Simulation summary

Within LC-ωPBE-D3(BJ)/SMD//B3LYP-D4, the Si–O bond-breaking reaction in aqueous OH⁻ etching of strained SiO2, modeled at Si(OH)2-O in the ring cluster Si(OH)2O(SiH2O)2 (associative pathway, 3 additional explicit waters, etchant concentration 1 mol/L) (remark: this method missed its lab check) is found to have a Gibbs energy of activation at 25 °C taken as the largest increase from the reactants or any preceding minimum of 56.3 kJ mol⁻¹ and a base-10 logarithm of the per-bond Eyring rate in s⁻¹ at 25 °C and an etchant concentration of 1 mol L⁻¹ of 2.9. the reaction Al(C2H5)(acac)* → Al(acac)* + C2H5* on Al-terminated RuAl(100) (acac: acetylacetonate) was studied in optB88-vdW//rev-vdW-DF2 (remark: the same calculation in rev-vdW-DF2 missed its lab check), where its activation barrier relative to the adsorbed reactant equals 1.51 eV. the reaction Ru(C6H6)(chd)* → Ru(cyclo[CCHCHCHCHCH])(chd)* + H* on Ru(0001) precovered with 3.8 CO per nm² (1.59 nm² cell, chd: 1,3-cyclohexadiene) was studied in optB88-vdW//rev-vdW-DF2 (remark: the same calculation in rev-vdW-DF2 missed its lab check on clean surfaces' barriers; the clean surface's cell may differ in width), where its difference in gas-referenced transition-state energy between the covered and clean surfaces (covered − clean) equals -0.11 eV. the Pd-Sn compound PdSn (Pnma) (r²SCAN meta-GGA geometry, axes labelled c, a, b from longest to shortest) was studied in HSE06 hybrid DFT, where its Sharvin conductance per unit area through the (111) plane equals 0.479 ×10¹⁵ S/m². Within r2SCAN ΔSCF, the Ge-C pair (Ge(Si)–C(i)) in diamond cubic silicon (Fd-3m) (charge 0, atom: Si with 1 C at 1.80 Å, 2 Si at 2.32 Å and 1 Ge at 2.50 Å, 1.8 Å from the defect) (remark: such values missed their lab check; one k-point can split like atoms by about 0.3 eV; the frozen core may make Si's shifts 10 to 20% too large) is found to have a Si 2p core-level binding energy shift from the defect-free crystal of 0.23 eV, an initial-state term of ΔEB(Si 2p) (defective minus perfect crystal) of 0.17 eV and a screening contribution to the Si 2p binding-energy shift with respect to the pristine crystal of 0.06 eV. ZnEt2 adsorbed on bare monoclinic HfO2(-111) (adsorbed as the whole molecule, 0.76 per square nanometre) was studied in RPA+rSE@PBEsol//r2SCAN+rVV10 (remark: not checked against measurements), where its binding energy to the surface (negative if bound) equals -1.65 eV. Within ωB97M-V/SMD//B3LYP-D4, the first transition state in the aqueous cleavage of the In-O bond of In(OH)2(H2O)-OGa(OH)2(H2O) (a cluster model of an oxide of In, Ga, Zn or Sn, such as IGZO or ITO) by H3PO4 (3 further explicit waters, etchant at 1 mol/L, a path on which the metal first binds the new group; at this point: In-O forms) is found to have a Wiberg bond order between the central In and the leaving O of 0.36, a central In atomic charge (IAO) of 1.62 e, a partial charge on the leaving oxygen from intrinsic atomic orbital analysis of -0.85 e and an In-O Wiberg bond order (forming bond) of 0.07. Within r2SCAN ΔSCF, an O atom (neighbours Ga at 1.89 Å (which has 4 O), Zn at 1.97 Å (4 O), In at 2.13 Å (5 O), In at 2.21 Å (5 O); 2.91 Å from the defect) at an O vacancy (charge +2; the missing O was bonded to 1 In, 1 Ga and 2 Zn; nearest metals Zn at 2.1 Å, In at 2.5 Å, Ga at 2.6 Å, Zn at 2.7 Å and Zn at 3.5 Å) in amorphous indium gallium zinc oxide with an atomic ratio of In:Ga:Zn = 4:2:3 (remark: not checked against measurements; a learned potential made the glass; includes a lasting rearrangement of the glass; without the cell's charged background, about 0.2 eV higher per unit of positive charge) is found to have an O 1s core-level shift (CLS) from the mean O binding energy in the pristine film of 1.37 eV. Within r2SCAN+rVV10//rev-vdW-DF2, gaseous Zn2(C8H18NO)2(Et)2 in the saturated vapor over solid Zn2(C8H18NO)2(Et)2 (C8H18NO has SMILES CC(CN(C)C)C(C)(C)[O-]) (molecular solid, space group: P21/c, formula units per primitive cell: 2) (remark: the same calculation in rev-vdW-DF2 missed its lab check on differences between like compounds; melting and decomposition are ignored) is found to have a gas-phase mole fraction at the 1 Torr saturation temperature of 1. The reaction O-H* + MoCl5 → O-MoCl4* + HCl at a full inhibitor layer of butanoic acid (bound by nPrCOOH + OH* → C4H7O2* + H2O; 4.5 per nm²) on amorphous Al2O3 with 7.2 OH/nm² (1.11 nm² periodic slab model) was studied in r2SCAN+rVV10 (remark: not checked against measurements; from a constrained structure, not a true saddle; one patch of a glass that a learned potential made; the slab has a lower form), where its apparent barrier (transition state vs. separated reactants) equals 3.08 eV, its Ea from the adsorbed state equals 3.65 eV and its ΔETS = ETS(with inhibitor) − ETS(without inhibitor), best site on each surface equals 4.40 eV. Within B2GP-PLYP-D3(BJ)//ωB97X-D3(BJ), the gas-phase dissociative electron attachment e⁻ + CHClBr2 → CHClBr⁻ + Br (remark: not checked against measurements) is found to have a thermochemical threshold Eth(0 K) of 1.01 eV. interstitial H in amorphous In-Ga-Zn-O with an In:Ga:Zn atomic ratio of 3:1:2 (sample-averaged) was studied in DD-PBE0 (remark: a learned potential made the glass; not checked against measurements), where its thermodynamic transition level (+1/-1) below EC (most favorable site per charge state, only hydride configurations at q = -1) equals -0.70 eV. Within rev-vdW-DF2 on r2SCAN+rVV10 geometries, one He atom in amorphous carbon-doped silicon oxide (SiCOH) with a methyl/Si molar ratio of unity (represented by Si22C22O33H66) (remark: not checked against measurements; the glass is a bond-switching model) is found to have a dissolution energy at the most favourable site (referenced to the free gas, negative for binding, 5-cell median) of -0.04 eV. (CH3)3CNH2(ads) on TaSi2(10-12) with Si termination was studied in rev-vdW-DF2, where its shortest N–Si bond length between adsorbate and surface equals 2.04 Å, its C–C bond distance in the adsorbate equals 1.53 Å and its d(C–N) in the adsorbate equals 1.51 Å. A Cl atom (in BCl2; bonded to B) of the adsorbed product of the step BCl3 → BCl2* + Cl* on bare Ir(111) surface (adsorbed at an areal density of 0.98/nm²) was studied in r2SCAN ΔSCF on r2SCAN+rVV10 geometries (remark: its lab check passed, but had no case like this; the product may have lower forms), where its EB(Cl 2p3/2) (EF = 0, calibrated to one experimental line) equals 198.33 eV. A surface O atom (bonded to 3 Zn, and to Hf of the adsorbate; level with the adsorbate-free surface's top heavy atom; one of 2 alike) beside the adsorbed product of the step HfCl4 → HfCl3* + Cl* on bare wurtzite ZnO(10-10) (coverage 0.75 per nm²) was studied in r2SCAN ΔSCF on r2SCAN+rVV10 geometries (remark: its lab check passed, but had no case like this; the product may have lower forms), where its O 1s BE (vs. E_vac of the adsorbate-free surface, one-point calibration to experiment) equals 536.03 eV, its XPS chemical shift of O 1s from the substrate component equals 0.56 eV, its initial-state contribution to the O 1s core-level shift relative to the substrate peak equals 0.51 eV and its ΔBE_final(O 1s) vs. substrate peak equals 0.05 eV. The antiphase boundary with (110) as its boundary plane in GaSb (gallium antimonide) (F-43m) was studied in PBEsol on r2SCAN geometries (remark: not checked against measurements), where its fault energy per unit area equals 172 mJ/m². Within r2SCAN meta-GGA, off-center Hf on the Si site in HfSi2 (hafnium disilicide) (Cmcm) (Si (4c), 1NN: Si, 2.39 Å) is found to have a relaxation volume V_rel calculated with a supercell of 216 lattice sites of 13.1 Å^3, a minimum interatomic distance between the defect atom and Si of 2.72 Å, an off-centre displacement of the Hf defect atom from its site of 0.82 Å and a Bader charge on the Hf point-defect atom of 0.89 e. Within r2SCAN+rVV10, an antipolar o-Hf0.5Zr0.5O2 (010) film (Pbca, freestanding, 6 cation layers thick) (5 H2O adsorbed on each side of the slab per 51 Å² cell, Hf and Zr on alternating planes, indexed to a 10.0 × 5.2 × 5.1 Å bulk cell) (remark: not checked against measurements; some molecules are loosely bound and turn easily; sensitive to the arrangement of H) is found to have a mean Bader charge of H2O bound to no cations (at the face with the higher vacuum level) of -0.02 e. Ag on the Al sublattice at the Σ5 (210)[001] symmetric tilt GB of Cu3Au-type Al3Sc (substitutional at an Al site 1.9 Å from the GB plane, one solute per 1.12 nm²) was studied in r2SCAN meta-GGA (remark: not checked against measurements), where its E_seg relative to a substitutional site in bulk Al3Sc (negative if bound) equals -0.27 eV. The etch step (*O)3SiF + CF3(g) → (*O)2SiF• + *OCF3 (CF3• breaking the Si-O back bond, from the O side) on crystalline SiO2 in the α-cristobalite form, (101) face, with 4.9 F atoms/nm² (in-plane supercell area: 1.63 nm2) was studied in r2SCAN+rVV10, where its interatomic O-C distance in the activated complex (bond made by the reaction) equals 2.02 Å, its interatomic Si-O distance in the activated complex (bond cleaved by the reaction) equals 1.75 Å and its lower bound for the TS imaginary mode (magnitude) equals 170 cm^-1. Within rev-vdW-DF2, Cu(dmap)2 adsorbed on Al-terminated θ-CuAl2(001) precovered with 1.1 dmap per nm² (1.83 nm² cell, dmap: 1-dimethylamino-2-propoxide) (remark: this method missed its lab check on clean surfaces; the surface itself rearranges) is found to have a ΔE_ads (negative for stable adsorption) of -4.29 eV and a ΔΔE_ads vs. clean surface (positive = weaker binding) of 0.31 eV. Within RPBE at r2SCAN's lattice, interstitial N (N(i)) in InGaZnO4 (IGZO) (P2/m) (Ga and Zn ordered in rows, charge +3, C1 symmetry, local vibrational mode: the highest of 3 found about its light atoms, mainly a stretch of O-N) (remark: its lab check passed, but had no case like this; further local modes may be missing) is found to have a harmonic frequency of 1281 cm^-1. the clean C(100)-(2×1) surface of diamond, with symmetric dimers, after uptake of 15.8 O atoms/nm² (in-plane supercell area: 1.01 nm2) was studied in r2SCAN+rVV10 (remark: a rebuilt layer, which a real surface needn't reach; r2SCAN+rVV10's magnetism here may be an artefact; this method missed its lab check on level shifts), where its change in the vacuum level from the unmodified surface, with potentials aligned deep in the slab equals 2.98 eV.